Calculated properties

Within TASK, H interstitial near the interface of SiO2 on the (0001) and (000-1) faces of 4H-SiC, model 3 (1.7 Å into the 4H-SiC from interface 1, the Si face, (0001), of 4H-SiC against SiO2, bonded to 1 C at charge +1, bonded to 3 Si at charge -1) (remark: one site in one model; the same calculation in HSE06 missed its lab check) is found to have a transition level above valence band of 4H-SiC (+1/-1) of 1.70 eV.